{"formula": "amorphous InGaZnO4 of low density (5.24 g/cm³)", "case": "Zn atom (bonded to 4 O; 3.89 Å from the defect) at an O vacancy holding one H (charge +1; as H on metal; the missing O was bonded to 1 In, 1 Ga and 1 Zn; nearest metals Ga at 1.5 Å, Zn at 2.4 Å, In at 3.3 Å, Zn at 3.4 Å and Zn at 3.4 Å)", "xc": "r2SCAN", "remark": "such values missed their lab check; a learned potential made the glass", "nuclear quadrupole coupling constant C_Q of ⁶⁷Zn [MHz]": -22.2, "electric field gradient asymmetry parameter": 0.78}